First-principles data

bare anatase TiO2(101), reaction Ti* + WCl6(g) → [1 W in Ti's place, with 2 Cl adsorbed]* + TiCl4(g) at a top Ti atom (originally bonded to 5 O), 1.55 nm² cell; rev-vdW-DF2//r²SCAN+rVV10 (remark: not checked against measurements); reaction energy of the conversion: -1.29 eV
m-ZrO2(-111), clean surface, reaction Zr* + 2 Al(C2H5)3(g) → [2 Al in Zr's place, with 2 C2H5 adsorbed]* + Zr(C2H5)4(g) at a top Zr atom (originally bonded to 6 O), 1.33 nm² cell; rev-vdW-DF2//r²SCAN+rVV10 (remark: not checked against measurements; a state may be metastable); reaction energy of the conversion: -0.27 eV
clean Sc2O3(111) surface of the bixbyite phase, reaction Sc* + Ga(CH3)3(g) → [1 Ga in Sc's place]* + Sc(CH3)3(g) at a top Sc atom (originally bonded to 5 O), 1.67 nm² cell; RPBE//r²SCAN+rVV10 (remark: not checked against measurements); reaction energy of the conversion: 5.03 eV
bare α-Fe2O3(01-12), reaction Fe* + WF6(g) → [1 W in Fe's place, with 3 F adsorbed]* + FeF3(g) at a top Fe atom (originally bonded to 5 O), 1.35 nm² cell; RPBE//r²SCAN+rVV10 (remark: not checked against measurements; a structure isn't fully relaxed); reaction energy of the conversion: -0.05 eV